DFT results

compound  system  theory  remark  stable charge state at the VBM of amorphous InGaZnO4 [e]  defect charge state with the Fermi level at the conduction band edge of amorphous InGaZnO4 [e]
an O vacancy with added NH near the interface of amorphous SiO2 on amorphous InGaZnO4  1.3 Å into the amorphous InGaZnO4 from interface 1  hybrid DFT (HSE06)  one site in one model; shallow levels aren't counted; the passivant doesn't stay bonded at the defect; includes a wider rearrangement of the stack  4  0.00